DFT results

At the optB88-vdW level, Sc2InGaAl2N6 (C2) shows a harmonic mean of the directional hole effective masses of 0.546 m_0.
At the GLLB-SC level, an atomically thin sheet of W2Se3S (Cm) (1 layer) shows a harmonic mean of the directional hole effective masses of 0.445 m_0.
At the SCAN level, K2Ag2TiTe4 (P42/mcm) shows a harmonic mean of the directional hole effective masses of 0.421 m_0.
According to DFT-PBEsol, MgCdGa4O8 (R3m) (remark: doubtful) has a harmonic mean of the directional hole effective masses of 2.974 m_0.
At the DFT-PBEsol level, MgCdZn6O8 (Cm) shows a harmonic mean of the directional hole effective masses of 0.456 m_0 and a formation energy referenced to the Pm phases of MgZn3O4 and CdZn3O4 of 2.618 meV atom⁻¹.
At the PBE+D3(BJ) level, InGaAlAs3 (Imm2) shows a harmonic mean of the directional hole effective masses of 0.095 m_0.
At the DFT (LDA) level, ilmenite-type KSbO3 (remark: doubtful) shows a harmonic mean of the directional hole effective masses of 3.638 m_0.
According to DFT (LDA), Ag2AlGaSe4 (I-4) has a harmonic mean of the directional hole effective masses of 0.184 m_0, a Hill shear modulus of 20.31 GPa, a Young's modulus (Voigt–Reuss–Hill average) of 55.34 GPa, a frequency of the highest optical mode at Γ in the computed cell of 348.3 cm⁻¹, a formation energy referenced to the I-42d phases of AgGaSe2 and AgAlSe2 of 1.318 meV atom⁻¹ and a Poisson's ratio (Hill) of 0.362.